DFT results

When BaPbAlBiO6 (space group F-43m, cubic) is calculated with SCAN (remark: doubtful: it includes the strain energy of another functional's geometry), the energy of mixing from Ba2AlBiO6 and Pb2AlBiO6 in the Fm-3m structure is 0.534 meV/atom.